DFT results

compound  space group  case  method  remark  result
Zn4CoRu3La2  P-4m2  -  optB88-vdW  doubtful  spin polarisation in the vicinity of the Fermi level -34.14 %
LaCeCu2Si2  P-6m2  -  DFT (PBEsol)  -  spin polarisation in the vicinity of the Fermi level 31.30 %; largest on-site spin moment 0.390 μ_B
Co2NiNb  P4/mmm  -  DFT (PBEsol)  doubtful  spin polarisation in the vicinity of the Fermi level -52.31 %
cubic VSrO3  -  -  revTPSS  doubtful: the k-mesh, or the interpolation on it, may be too coarse  spin polarisation in the vicinity of the Fermi level 20.15 %; largest on-site spin moment 0.352 μ_B
Al6ZnMgEu2  C222  (100) in-plane biaxial strain of +3%  DFT (PBEsol)  -  spin polarisation in the vicinity of the Fermi level 68.84 %; largest on-site spin moment 6.812 μ_B; strain energy 15.24 meV/atom; average in-plane normal stress (+ tensile, − compressive) 3.769 GPa
AlCo2Mn  P4/mmm  -  mBEEF  -  spin polarisation in the vicinity of the Fermi level 40.21 %; largest on-site spin moment 3.205 μ_B
Pt10FeNi  P2/m  -  DFT (r2SCAN)  not the ground state  spin polarisation in the vicinity of the Fermi level -16.43 %
Al4RuCo2  R3m  -  HISS  -  spin polarisation in the vicinity of the Fermi level -21.58 %; largest on-site spin moment 2.069 μ_B
AgNiB2Cl8  P-3m1  -  LDA+U  -  spin polarisation in the vicinity of the Fermi level -96.95 %; largest on-site spin moment 0.992 μ_B
Ga5Fe4Si3  C2  -  DFT (r2SCAN)  -  spin polarisation in the vicinity of the Fermi level -12.40 %; largest on-site spin moment 1.407 μ_B
NiPt2Co3Pd2  I-4m2  (100) in-plane biaxial strain of +0.75%  hybrid DFT (HSE06)  -  spin polarisation in the vicinity of the Fermi level -38.13 %; largest on-site spin moment 2.493 μ_B
Co6Mn5Si  Immm  (001) in-plane biaxial strain of +4.5%  DFT (PBEsol)  -  spin polarisation in the vicinity of the Fermi level 62.13 %; largest on-site spin moment 2.780 μ_B; average in-plane normal stress (+ tensile, − compressive) 15.78 GPa
InZnCe  P6_3/mmc  (11-20) in-plane biaxial strain of +1.5%  DFT (PBEsol)  -  spin polarisation in the vicinity of the Fermi level 58.38 %; largest on-site spin moment 0.704 μ_B; strain energy 3.598 meV/atom; average in-plane normal stress (+ tensile, − compressive) 1.599 GPa
NiZn2Ag3Na3O6  P31m  -  revTPSS  -  spin polarisation in the vicinity of the Fermi level -43.06 %; largest on-site spin moment 1.754 μ_B
TaFeLaBaO6  I-4  -  r²SCAN-L  -  spin polarisation in the vicinity of the Fermi level -100 %
ErZrBi  P4/nmm  -  DFT (r2SCAN)  -  spin polarisation in the vicinity of the Fermi level -68.69 %; largest on-site spin moment 2.513 μ_B
SnCrSrPbO6  F-43m  with the lattice vectors of BaSrCrSnO6  DFT (r2SCAN)  -  spin polarisation in the vicinity of the Fermi level 100 %; largest on-site spin moment 2.161 μ_B
Ba2NbMoO6  Fm-3m  at 10 GPa  DFT (PBEsol)  not the ground state  spin polarisation in the vicinity of the Fermi level 9.16 %; largest on-site spin moment 0.112 μ_B
Pd12V2TiTa  I4/mmm  -  DFT (PBEsol)  doubtful: the average over energy may be far from the value at the Fermi level itself, and can even change the other way  spin polarisation in the vicinity of the Fermi level 75.26 %
Mn4HfTi3  Fmmm  -  DFT (r2SCAN)  doubtful  spin polarisation in the vicinity of the Fermi level -74.06 %; largest on-site spin moment 1.647 μ_B
L12 Sn3U  -  -  hybrid DFT (HSE06)  not the ground state; doubtful  spin polarisation in the vicinity of the Fermi level 20.80 %; largest on-site spin moment 2.604 μ_B
FeMnSi4  P4/mmm  -  DFT (PBEsol)  -  spin polarisation in the vicinity of the Fermi level -22.97 %
NiPt6Fe  P4/mmm  +2% (001) biaxial strain, out-of-plane dimension fixed  SCAN+rVV10  doubtful  spin polarisation in the vicinity of the Fermi level -18.27 %
ReRbF6  R-3m  -  rMGGAC  -  spin polarisation in the vicinity of the Fermi level 100 %; largest on-site spin moment 1.640 μ_B